Task: estimate the a constant relaxation time in PBE with spin-orbit coupling result for Hf$_{2}$BrCl in R3m (temperature: 300, doping: 20).
Answer: Seebeck coefficient with 10²⁰ electrons per cm³ at 300 K from the bands alone -98 μV/K and Seebeck coefficient with 10²⁰ holes per cm³ at 300 K from the bands alone 21 μV/K